DFT results

interface between amorphous Al0.8Si0.2O1.6 and InSb / dielectric-dependent PBE0 (remark: a learned potential made the glass; this method failed its lab check) / calculated Eg (insulator) 7.533 eV
interface between amorphous SrxBe1−xO (x = 0.6) and GaN / dielectric-dependent PBE0 (remark: a learned potential made the glass) / calculated Eg (insulator) 5.511 eV
amorphous Al0.9B0.1O1.5 on GaN / dielectric-dependent PBE0 (remark: a learned potential made the glass) / calculated Eg (insulator) 7.370 eV
interface between amorphous B0.7Dy0.3O1.5 and Si / dielectric-dependent PBE0 (remark: a learned potential made the glass; this method failed its lab check; 4f levels left out) / calculated Eg (insulator) 8.078 eV